{"compound": "orthorhombic Al2SnO4F2", "space_group": "Pnma", "method": "r2SCAN", "conduction-band density-of-states effective mass [mₑ]": 0.44, "electron effective density of states (Nc) at room temperature [per cm³]": 7.3e+18, "energy separation to the next conduction band [eV]": 1.32, "hole mass [mₑ]": 2.5, "density of states effective mass of holes [mₑ]": 3.5, "NV (300 K) [per cm³]": 1.6e+20}
{"compound": "CsHg2VBr8", "space_group": "P-1", "method": "r2SCAN+rVV10", "conduction-band density-of-states effective mass [mₑ]": 14, "electron effective density of states (Nc) at room temperature [per cm³]": 1.4e+21, "splitting between the lowest CB and the next like-spin CB [eV]": 0.81, "hole mass [mₑ]": 7.4, "density of states effective mass of holes [mₑ]": 4.6, "NV (300 K) [per cm³]": 2.5e+20}
{"compound": "monoclinic C12H6N2O2S2", "space_group": "P21/c", "method": "r2SCAN+rVV10", "conduction-band density-of-states effective mass [mₑ]": 9.3, "electron effective density of states (Nc) at room temperature [per cm³]": 7.1e+20, "energy separation to the next conduction band [eV]": 0.00, "hole mass [mₑ]": 8.4, "density of states effective mass of holes [mₑ]": 13, "NV (300 K) [per cm³]": 1.2e+21}
{"compound": "C18H11N3O2", "space_group": "P1", "method": "r2SCAN+rVV10", "conduction-band density-of-states effective mass [mₑ]": 3.2, "electron effective density of states (Nc) at room temperature [per cm³]": 1.4e+20, "energy separation to the next conduction band [eV]": 0.06, "hole mass [mₑ]": 4.2, "density of states effective mass of holes [mₑ]": 4.5, "NV (300 K) [per cm³]": 2.4e+20}
{"compound": "triclinic C10H10Cl2N2Si", "space_group": "P-1", "method": "r2SCAN+rVV10", "conduction-band density-of-states effective mass [mₑ]": 4.2, "electron effective density of states (Nc) at room temperature [per cm³]": 2.2e+20, "energy separation to the next conduction band [eV]": 0.19, "hole mass [mₑ]": 13, "density of states effective mass of holes [mₑ]": 11, "NV (300 K) [per cm³]": 8.8e+20}
{"compound": "C6H4Cl2O2", "space_group": "P21/c", "method": "r2SCAN+rVV10", "conduction-band density-of-states effective mass [mₑ]": 5.7, "electron effective density of states (Nc) at room temperature [per cm³]": 3.5e+20, "energy separation to the next conduction band [eV]": 0.00, "hole mass [mₑ]": 7.7, "density of states effective mass of holes [mₑ]": 13, "NV (300 K) [per cm³]": 1.1e+21}
{"compound": "trigonal K3Li2CuF8", "space_group": "P-3m1", "method": "r2SCAN", "conduction-band density-of-states effective mass [mₑ]": 18, "electron effective density of states (Nc) at room temperature [per cm³]": 1.9e+21, "splitting between the lowest CB and the next like-spin CB [eV]": 0.00, "hole mass [mₑ]": 20, "density of states effective mass of holes [mₑ]": 18, "NV (300 K) [per cm³]": 2e+21}
{"compound": "monoclinic C10H8N12O2Zn2", "space_group": "C2/c", "method": "r2SCAN+rVV10", "conduction-band density-of-states effective mass [mₑ]": 5.9, "electron effective density of states (Nc) at room temperature [per cm³]": 3.6e+20, "energy separation to the next conduction band [eV]": 0.00, "hole mass [mₑ]": 4.0, "density of states effective mass of holes [mₑ]": 5.1, "NV (300 K) [per cm³]": 2.9e+20}
{"compound": "orthorhombic Rb7H5S", "space_group": "Cmcm", "method": "r2SCAN+rVV10", "conduction-band density-of-states effective mass [mₑ]": 2.7, "electron effective density of states (Nc) at room temperature [per cm³]": 1.1e+20, "energy separation to the next conduction band [eV]": 0.00, "hole mass [mₑ]": 3.3, "density of states effective mass of holes [mₑ]": 7.3, "NV (300 K) [per cm³]": 4.9e+20}
{"compound": "orthorhombic K2EuTa5O15", "space_group": "Pbam", "method": "r2SCAN", "conduction-band density-of-states effective mass [mₑ]": 12, "electron effective density of states (Nc) at room temperature [per cm³]": 1e+21, "splitting between the lowest CB and the next like-spin CB [eV]": 0.00, "energy of the opposite-spin conduction band minimum above the CBM [eV]": 2.58, "hole mass [mₑ]": 4.5, "density of states effective mass of holes [mₑ]": 4.6}
{"compound": "triclinic C12H12BF2N3O", "space_group": "P-1", "method": "r2SCAN+rVV10", "conduction-band density-of-states effective mass [mₑ]": 5.3, "electron effective density of states (Nc) at room temperature [per cm³]": 3e+20, "energy separation to the next conduction band [eV]": 0.11, "hole mass [mₑ]": 5.9, "density of states effective mass of holes [mₑ]": 6.3, "NV (300 K) [per cm³]": 4e+20}
{"compound": "hexagonal Ba5Nb3O3F20", "space_group": "P63/m", "method": "r2SCAN", "conduction-band density-of-states effective mass [mₑ]": 6.3, "electron effective density of states (Nc) at room temperature [per cm³]": 4e+20, "splitting between the lowest CB and the next like-spin CB [eV]": 0.00, "energy of the opposite-spin conduction band minimum above the CBM [eV]": 4.53, "density of states effective mass of holes [mₑ]": 22, "NV (300 K) [per cm³]": 2.6e+21}
{"compound": "C16H16CuN2O10", "space_group": "P-1", "method": "r2SCAN+rVV10", "conduction-band density-of-states effective mass [mₑ]": 9.9, "electron effective density of states (Nc) at room temperature [per cm³]": 7.9e+20, "splitting between the lowest CB and the next like-spin CB [eV]": 0.01, "energy of the opposite-spin conduction band minimum above the CBM [eV]": 0.00, "hole mass [mₑ]": 24, "density of states effective mass of holes [mₑ]": 8.1}
{"compound": "CsRb2BO3", "space_group": "Pmmn", "method": "r2SCAN", "conduction-band density-of-states effective mass [mₑ]": 0.46, "electron effective density of states (Nc) at room temperature [per cm³]": 7.8e+18, "energy separation to the next conduction band [eV]": 1.28, "hole mass [mₑ]": 13, "density of states effective mass of holes [mₑ]": 9.6, "NV (300 K) [per cm³]": 7.5e+20}
{"compound": "tetragonal Na2BaTiO4", "space_group": "I-42m", "method": "r2SCAN", "conduction-band density-of-states effective mass [mₑ]": 0.70, "electron effective density of states (Nc) at room temperature [per cm³]": 1.5e+19, "energy separation to the next conduction band [eV]": 0.73, "hole mass [mₑ]": 4.4, "density of states effective mass of holes [mₑ]": 4.6, "NV (300 K) [per cm³]": 2.5e+20}
{"compound": "tetragonal K2SrSnSe4", "space_group": "I-42m", "method": "r2SCAN+rVV10", "conduction-band density-of-states effective mass [mₑ]": 0.35, "electron effective density of states (Nc) at room temperature [per cm³]": 5.3e+18, "energy separation to the next conduction band [eV]": 1.64, "hole mass [mₑ]": 1.3, "density of states effective mass of holes [mₑ]": 1.7, "NV (300 K) [per cm³]": 5.4e+19}
{"compound": "CaMn6SiO12", "space_group": "I41/acd", "method": "r2SCAN+U", "conduction-band density-of-states effective mass [mₑ]": 3.2, "electron effective density of states (Nc) at room temperature [per cm³]": 1.5e+20, "splitting between the lowest CB and the next like-spin CB [eV]": 0.00, "energy of the opposite-spin conduction band minimum above the CBM [eV]": 1.78, "hole mass [mₑ]": 3.0, "density of states effective mass of holes [mₑ]": 2.3}
{"compound": "monoclinic Na2NpMoO6", "space_group": "P21/c", "method": "r2SCAN", "conduction-band density-of-states effective mass [mₑ]": 1.6, "electron effective density of states (Nc) at room temperature [per cm³]": 5e+19, "splitting between the lowest CB and the next like-spin CB [eV]": 0.00, "hole mass [mₑ]": 3.9, "density of states effective mass of holes [mₑ]": 6.1, "NV (300 K) [per cm³]": 3.8e+20}
{"compound": "trigonal BaCaAg2As2", "space_group": "P-3m1", "method": "r2SCAN+rVV10", "conduction-band density-of-states effective mass [mₑ]": 0.42, "electron effective density of states (Nc) at room temperature [per cm³]": 6.9e+18, "energy separation to the next conduction band [eV]": 0.41, "hole mass [mₑ]": 0.17, "density of states effective mass of holes [mₑ]": 0.33, "NV (300 K) [per cm³]": 4.8e+18}
{"compound": "perovskite-type CuTa2O6", "space_group": "Pmmm", "method": "r2SCAN", "conduction-band density-of-states effective mass [mₑ]": 0.79, "electron effective density of states (Nc) at room temperature [per cm³]": 1.8e+19, "splitting between the lowest CB and the next like-spin CB [eV]": 0.58, "energy of the opposite-spin conduction band minimum above the CBM [eV]": 0.16, "hole mass [mₑ]": 4.1, "density of states effective mass of holes [mₑ]": 2.8}
{"compound": "Sr2SiSe2S2", "space_group": "P21/m", "method": "r2SCAN+rVV10", "conduction-band density-of-states effective mass [mₑ]": 1.3, "electron effective density of states (Nc) at room temperature [per cm³]": 3.8e+19, "energy separation to the next conduction band [eV]": 0.18, "hole mass [mₑ]": 0.63, "density of states effective mass of holes [mₑ]": 2.6, "NV (300 K) [per cm³]": 1.1e+20}
{"compound": "Ba2SmInSe5", "space_group": "Cmc21", "method": "r2SCAN+rVV10", "conduction-band density-of-states effective mass [mₑ]": 0.27, "electron effective density of states (Nc) at room temperature [per cm³]": 3.5e+18, "energy separation to the next conduction band [eV]": 0.48, "hole mass [mₑ]": 0.92, "density of states effective mass of holes [mₑ]": 1.2, "NV (300 K) [per cm³]": 3.2e+19}
{"compound": "orthorhombic N2O", "space_group": "Pnma", "method": "r2SCAN+rVV10", "conduction-band density-of-states effective mass [mₑ]": 3.6, "electron effective density of states (Nc) at room temperature [per cm³]": 1.7e+20, "energy separation to the next conduction band [eV]": 0.00, "hole mass [mₑ]": 4.7, "density of states effective mass of holes [mₑ]": 9.4, "NV (300 K) [per cm³]": 7.2e+20}
{"compound": "rhombohedral Rb4K3AgF8", "space_group": "R-3m", "method": "r2SCAN", "conduction-band density-of-states effective mass [mₑ]": 0.64, "electron effective density of states (Nc) at room temperature [per cm³]": 1.3e+19, "energy separation to the next conduction band [eV]": 2.36, "hole mass [mₑ]": 19, "density of states effective mass of holes [mₑ]": 29, "NV (300 K) [per cm³]": 4e+21}
{"compound": "hexagonal TlCoCl3", "space_group": "P63/mmc", "method": "r2SCAN+U", "conduction-band density-of-states effective mass [mₑ]": 20, "electron effective density of states (Nc) at room temperature [per cm³]": 2.3e+21, "splitting between the lowest CB and the next like-spin CB [eV]": 0.00, "hole mass [mₑ]": 5.6, "density of states effective mass of holes [mₑ]": 8.8, "NV (300 K) [per cm³]": 6.6e+20}
{"compound": "monoclinic Tl4ThTe4", "space_group": "C2/m", "method": "r2SCAN+rVV10", "conduction-band density-of-states effective mass [mₑ]": 2.5, "electron effective density of states (Nc) at room temperature [per cm³]": 9.8e+19, "energy separation to the next conduction band [eV]": 0.07, "hole mass [mₑ]": 0.77, "density of states effective mass of holes [mₑ]": 1.2, "NV (300 K) [per cm³]": 3.3e+19}
{"compound": "CaIn2O4", "space_group": "Cmcm", "method": "r2SCAN", "conduction-band density-of-states effective mass [mₑ]": 0.27, "electron effective density of states (Nc) at room temperature [per cm³]": 3.5e+18, "energy separation to the next conduction band [eV]": 1.84, "hole mass [mₑ]": 2.4, "density of states effective mass of holes [mₑ]": 5.3, "NV (300 K) [per cm³]": 3.1e+20}
{"compound": "tetragonal Sr3Y2O6", "space_group": "I4/mmm", "method": "r2SCAN", "conduction-band density-of-states effective mass [mₑ]": 0.42, "electron effective density of states (Nc) at room temperature [per cm³]": 6.8e+18, "energy separation to the next conduction band [eV]": 1.17, "hole mass [mₑ]": 1.5, "density of states effective mass of holes [mₑ]": 2.6, "NV (300 K) [per cm³]": 1e+20}
{"compound": "orthorhombic LaPr2SmO4Se3", "space_group": "Amm2", "method": "r2SCAN", "conduction-band density-of-states effective mass [mₑ]": 0.76, "electron effective density of states (Nc) at room temperature [per cm³]": 1.7e+19, "energy separation to the next conduction band [eV]": 1.35, "hole mass [mₑ]": 0.87, "density of states effective mass of holes [mₑ]": 1.2, "NV (300 K) [per cm³]": 3.3e+19}
{"compound": "orthorhombic PuTa3O10", "space_group": "Fddd", "method": "r2SCAN", "conduction-band density-of-states effective mass [mₑ]": 11, "electron effective density of states (Nc) at room temperature [per cm³]": 9.6e+20, "splitting between the lowest CB and the next like-spin CB [eV]": 0.00, "energy of the opposite-spin conduction band minimum above the CBM [eV]": 0.57, "density of states effective mass of holes [mₑ]": 35, "NV (300 K) [per cm³]": 5.3e+21}
{"compound": "C12H12F6N2O4Si", "space_group": "P21/c", "method": "r2SCAN+rVV10", "conduction-band density-of-states effective mass [mₑ]": 4.2, "electron effective density of states (Nc) at room temperature [per cm³]": 2.1e+20, "energy separation to the next conduction band [eV]": 0.00, "hole mass [mₑ]": 30, "density of states effective mass of holes [mₑ]": 18, "NV (300 K) [per cm³]": 1.9e+21}
{"compound": "orthorhombic HgBeS2", "space_group": "Pmn21", "method": "r2SCAN", "conduction-band density-of-states effective mass [mₑ]": 0.26, "electron effective density of states (Nc) at room temperature [per cm³]": 3.3e+18, "energy separation to the next conduction band [eV]": 0.54, "hole mass [mₑ]": 0.92, "density of states effective mass of holes [mₑ]": 1.7, "NV (300 K) [per cm³]": 5.4e+19}